Calculated properties

Task: estimate the HSE06 on r²SCAN geometries result for an In atom (bonded to 5 O at 2.03 to 2.40 Å) in a-InGaZnO₄ at a low density of 4.75 g/cm³ (quenched sample no. 1, free of defects) (remark: such values missed their lab check, which had only other elements; a learned potential made the glass).
Answer: QCC C_Q for In-115 336 MHz

Q: What does r²SCAN give for an In atom (bonded to 5 O; 3.64 Å from the defect) at an O vacancy (charge +2; the missing O was bonded to 3 In; nearest metals In at 2.2 Å, In at 2.4 Å, In at 2.6 Å, In at 3.2 Å and In at 3.6 Å) in amorphous In2O3 (remark: such values missed their lab check, which had only other elements; a learned potential made the glass)?
A: The QCC C_Q for In-115 is -231 MHz and the η_Q is 0.63.

Q: What does LAK on r²SCAN geometries give for an In atom (bonded to 5 O; 3.50 Å from the defect) at interstitial H (charge -1; as a hydroxyl; nearest metals Zn at 2.3 Å, Ga at 2.5 Å, Zn at 2.6 Å, In at 2.8 Å and Zn at 2.9 Å) in amorphous In-Ga-Zn oxide (In:Ga:Zn = 4:2:3) (remark: such values missed their lab check, which had only other elements; a learned potential made the glass; it may ionize in a larger cell; metals trap two of the electrons, and in HSE06 such forms are almost never as stable as charge +1; includes a lasting rearrangement of the glass)?
A: The QCC C_Q for In-115 is -193 MHz.

Task: estimate the r²SCAN result for an In atom (neighbours O at 2.01, 2.04, 2.12 and 2.31 Å; nearest metal Zn at 3.07 Å; 2.22 Å from the defect) at an O vacancy (charge +2; the missing O was bonded to 2 In and 1 Ga; nearest metals In at 2.2 Å, Ga at 2.5 Å, Zn at 3.2 Å, Zn at 3.3 Å and In at 3.3 Å) in amorphous In-Ga-Zn-O (In:Ga:Zn = 5:1:6) (remark: such values missed their lab check, which had only other elements; a learned potential made the glass; includes a lasting rearrangement of the glass).
Answer: QCC C_Q for In-115 492 MHz and η_Q 0.69

Q: What does LAK on r²SCAN geometries give for an In atom (with a share of the trapped electrons; neighbours O at 2.19, 2.20, 2.27, 2.40 and 2.57 Å; nearest metal In at 2.99 Å; 1.76 Å from the defect) at an O vacancy (charge 0; the missing O was bonded to 4 In; nearest metals In at 1.8 Å, In at 2.0 Å, In at 2.8 Å, In at 2.8 Å and In at 3.7 Å) in amorphous In-Zn mixed oxide with a molar In-to-Zn ratio of 5:1 (remark: such values missed their lab check, which had only other elements; a learned potential made the glass; the structure isn't a minimum in HSE06; it may ionize in a larger cell; includes a lasting rearrangement of the glass)?
A: The QCC C_Q for In-115 is 198 MHz and the η_Q is 0.51.

Q: What does LAK on r²SCAN geometries give for an In atom (bonded to 6 O at 2.05 to 2.36 Å) in amorphous In-Ga-Zn-O (In:Ga:Zn = 10:1:1) (quenched sample no. 4, free of defects) (remark: such values missed their lab check, which had only other elements; a learned potential made the glass)?
A: The QCC C_Q for In-115 is 183 MHz.

Task: estimate the HSE06 on r²SCAN geometries result for an In atom (bonded to 5 O at 2.07 to 2.32 Å) in amorphous In-Ga-Zn-O (In:Ga:Zn = 2:1:2) (quenched sample no. 1, free of defects) (remark: such values missed their lab check, which had only other elements; a learned potential made the glass).
Answer: QCC C_Q for In-115 266 MHz

Q: What does HSE06 on r²SCAN geometries give for an In atom (bonded to 5 O; 3.19 Å from the defect) at interstitial H (charge -1; as H on metal; nearest metals Ga at 1.6 Å, Ga at 2.1 Å, Ga at 3.1 Å, In at 3.2 Å and In at 3.2 Å) in amorphous In-Ga-Zn-O (In:Ga:Zn = 3:1:1) (remark: such values missed their lab check, which had only other elements; a learned potential made the glass; usually not the lowest form at this charge)?
A: The QCC C_Q for In-115 is 328 MHz.